Calculated properties

Ir₆WZr (P6̄m2) by r²SCAN => Re(ε) at 633 nm 13, imaginary relative permittivity (2nk) at 633 nm 34
Ca₃Ga₃NiSi₂ (P6̄2m) by r²SCAN => Re(ε) at 633 nm 5.2, imaginary relative permittivity (2nk) at 633 nm 31
GaP₂Ti₆ (P6̄2m) by r²SCAN => Re(ε) at 633 nm -6.4, imaginary relative permittivity (2nk) at 633 nm 23
Tl2GeAs2Te6 (P-3) by r²SCAN+rVV10 => Re(ε) at 633 nm 16, imaginary relative permittivity (2nk) at 633 nm 11